Crystal & Functional & Remark & Static dielectric constant \\
\hline
glassy Ta$_{18.5}$Si$_{11.8}$O$_{69.7}$ & r2SCAN & a learned potential made the glass & 10.2 \\
glassy Al$_{10.5}$Ti$_{9.8}$Zr$_{9.1}$La$_{6.9}$O$_{63.8}$ & r2SCAN & a learned potential made the glass & 20.5 \\
amorphous Si56Mg44 oxynitride with 48% N & r2SCAN & a learned potential made the glass & 8.89 \\
glassy Sn$_{14.9}$Zn$_{11.4}$Al$_{9.8}$Ga$_{3.1}$O$_{60.7}$ & r2SCAN & a learned potential made the glass & 13.2 \\
glassy Sn$_{23.1}$Zn$_{6.6}$In$_{5.1}$Ga$_{1.8}$O$_{63.3}$ & r2SCAN & a learned potential made the glass & 15.0 \\
glassy Ti$_{18}$Si$_{15.3}$O$_{66.7}$ & r2SCAN & a learned potential made the glass & 10.2 \\
amorphous Ti51Ta24Te25 oxide & r2SCAN & a learned potential made the glass & 25.1 \\
glassy In$_{24.4}$Sn$_{10.4}$Zn$_{3.9}$O$_{61.3}$ & r2SCAN & a learned potential made the glass & 15.9 \\
amorphous La88Al12 oxynitride with 32% N & r2SCAN & a learned potential made the glass & 27.2 \\
amorphous Ga50In20Zn18Sn12 oxide & r2SCAN & a learned potential made the glass & 14.2 \\
glassy Si$_{18.8}$B$_{10.1}$Ge$_{3.6}$Mg$_{3.6}$O$_{63.8}$ & r2SCAN & a learned potential made the glass & 4.22 \\
amorphous Hf63Zr25La12 oxynitride with 41% N & r2SCAN & a learned potential made the glass & 26.0 \\
amorphous Sn80Si12Al8 oxide & r2SCAN & a learned potential made the glass & 13.8 \\
amorphous Sb30Ga12Se33Te25 & r2SCAN & a learned potential made the glass & 29.1 \\
glassy germanium-silicon-antimony-tellurium (12 at.% Ge, 19 at.% Si, 22 at.% Sb and 47 at.% Te) & r2SCAN & a learned potential made the glass & 20.6 \\
glassy Ge$_{16.2}$Nb$_{9.5}$Si$_6$O$_{68.3}$ & r2SCAN & a learned potential made the glass & 7.81 \\
glassy Si$_{32.5}$Ca$_{3.2}$O$_{56.6}$N$_{7.7}$ & r2SCAN & a learned potential made the glass & 5.39 \\
amorphous In61Si20Mg19 oxide & r2SCAN & a learned potential made the glass & 13.4 \\
glassy Zr$_{18.9}$Sr$_{11.6}$Y$_{5.8}$Al$_{2.3}$O$_{61.5}$ & r2SCAN & a learned potential made the glass & 18.1 \\
glassy Hf$_{31.6}$Al$_2$O$_{66.3}$ & r2SCAN & a learned potential made the glass & 17.6 \\
glassy Si$_{0.785}$C$_{0.215}$:H (7 at.% H, ρ = 2.381 g/cm³) & r2SCAN & a learned potential made the glass & 16.4 \\
amorphous Sb21Ag5S74 & r2SCAN & a learned potential made the glass & 11.4 \\
glassy Si$_{24.4}$Mg$_{7.1}$Al$_{4.7}$Sr$_{3.1}$O$_{49.7}$N$_{10.9}$ & r2SCAN & a learned potential made the glass & 6.99 \\
amorphous Y60Hf40 oxynitride with 33% N & r2SCAN & a learned potential made the glass & 23.1 \\
glassy HZO (Zr:Hf = 88:12) & r2SCAN & a learned potential made the glass & 28.0 \\
glassy Zr$_{12.3}$Ti$_{9.2}$Hf$_{7.5}$La$_{5.1}$O$_{65.8}$ & r2SCAN & a learned potential made the glass & 22.5 \\
glassy gallium-arsenic-selenium-sulfur (30 at.% Ga, 25 at.% As, 14 at.% Se and 31 at.% S) & r2SCAN & a learned potential made the glass & 12.9 \\
glassy La0.75Hf0.25O1.625 & r2SCAN & a learned potential made the glass & 24.5 \\
amorphous Ta48La30Y13Si9 oxide & r2SCAN & a learned potential made the glass & 19.1 \\
amorphous Al41Hf22Zr21Si16 oxide & r2SCAN & a learned potential made the glass & 12.5 \\
glassy germanium-silicon-selenium (38 at.% Ge, 25 at.% Si and 37 at.% Se) & r2SCAN & a learned potential made the glass & 13.8 \\
amorphous Sn51Ga39Zn10 oxide & r2SCAN & a learned potential made the glass & 13.3 \\